First-principles data

YBiH2O4 [Pm]
functional: MACE-MPA-0 (machine-learned potential)
cell volume per atom: 12.2 A^3/atom

cubic Cu3In [Pm-3m], using the Cu3Ge cell parameters
functional: r²SCAN
density of states within about 0.2 eV of the Fermi energy: 0.254 states/eV per atom
avg. Fermi velocity vF: 12.76 10⁵ m/s

cubic ordered SrHf0.5Zr0.5O3 [Fm-3m]
functional: GGA-PBE
remark: doubtful: it includes the strain energy of another functional's geometry
ΔHf: -3.47 eV per atom

tetragonal ordered Hf0.25Zr0.75Se2 [P-4m2]
functional: r²SCAN
me*: 0.56 m0

rhombohedral WNiSi4 [R-3m], at a pressure of 2.5 GPa
functional: SevenNet-l3i5 (machine-learned potential)
cell volume per atom: 14.5 A^3/atom

cubic ordered Cs0.25Rb0.75H [Pm-3m], +1.5% strain applied along the [110] axis
functional: PET-OMat-S+D3(BJ) (machine-learned potential)
cell volume per atom: 27.9 A^3/atom

orthorhombic Fe4Co3Ni [Cmmm]
functional: EAM (force field)
cell volume per atom: 11.4 A^3/atom

monoclinic Ge2Pb5C [Pm]
functional: GGA-PBE
ΔHf: 0.48 eV per atom

cubic Ge3N4 [I-43d]
functional: r2SCAN+D3(BJ)
computed direct gap Eg,dir: 2.020 eV

hexagonal TiWAl [P-6m2], at a pressure of 2.5 GPa
functional: RPBE
N(EF): 0.459 states/eV per atom
avg. Fermi velocity vF: 4.908 10⁵ m/s

hexagonal TaN [P63/mmc]
functional: r²SCAN
density of states within about 0.2 eV of the Fermi energy: 0.240 states/eV per atom
Hill-averaged shear modulus GH: 206.9 GPa
isotropic Young's modulus in the Voigt–Reuss–Hill (VRH) scheme: 518.0 GPa
elastic modulus C11: 546.0 GPa
elastic modulus C12: 296.9 GPa
elastic modulus C13: 156.1 GPa
experiment: TaN (hexagonal): Young's modulus = 590 GPa

CoFeNi6 [Fm-3m]
functional: MEAM (force field)
bulk modulus B: 189 GPa

monoclinic ZrPtS4 [C2/m], -0.75% equibiaxial strain in (100)
functional: PBE+D3(BJ)
lattice parameter a: 12.60 Å
lattice constant b: 3.562 Å
c-axis length: 5.809 Å
mass per unit volume: 5.768 g/cm3
mean nearest-neighbour distance: 2.445 Å
shortest center-to-vertex distance in the S coordination polyhedron: 2.421 Å

La2Ti2O7 [Cmc21], -1% biaxial strain in the (010) plane
functional: HSEsol
computed direct gap Eg,dir: 4.482 eV
experiment: unstrained La2Ti2O7 (monoclinic perovskite, P21): band gap = 3.8 eV

monoclinic ordered AlAs0.25P0.25Sb0.5 [Pm]
functional: PET-MAD-S 1.6 (machine-learned potential)
bulk modulus B: 60 GPa

trigonal Ti2Pt3Se10 [P-3m1], +2.4% equibiaxial strain in (0001)
functional: PBE+D3(BJ)
remark: doubtful
density of states within about 0.4 eV of the Fermi energy: 0.324 states/eV per atom

rhombohedral Hf2NbCr2N5 [R3m], -2% equibiaxial strain in (0001)
functional: DFT-LDA
net spin moment: 0.36 Bohr magnetons per atom

Ti3C2Ge MAX phase
functional: MACE-MPA-0 (machine-learned potential)
remark: without LO-TO splitting
highest Γ-point phonon frequency: 673 cm^-1
experiment: highest zone-centre phonon = 664 cm⁻¹ (highest Raman-active mode, A1g, Raman spectroscopy)

Al2NP [P-4m2]
functional: r²SCAN
computed bandgap energy: 1.71 eV

rhombohedral NiAgPt2 [R-3m]
functional: MACE-MPA-0 (machine-learned potential)
Hill-averaged shear modulus GH: 62.38 GPa
isotropic Young's modulus in the Voigt–Reuss–Hill (VRH) scheme: 168.4 GPa
elastic modulus C11: 314.2 GPa
elastic modulus C12: 158.1 GPa
elastic modulus C13: 120.2 GPa
elastic modulus C33: 267.6 GPa

PbGeSi4N8 [Pm]
functional: GFN1-xTB (tight binding)
computed bandgap energy: 2.07 eV

orthorhombic LiAgH2 [Pmn21]
functional: GGA-PBEsol
lowest zone-center optical phonon frequency (negative if imaginary): 60.10 cm^-1

orthorhombic BaSrNbTiO6 [Pmmm]
functional: MACE-MPA-0 (machine-learned potential)
bulk modulus B: 162 GPa

TiPtZn2 [Fm-3m]
functional: r²SCAN
avg. Fermi velocity vF: 2.190 10⁵ m/s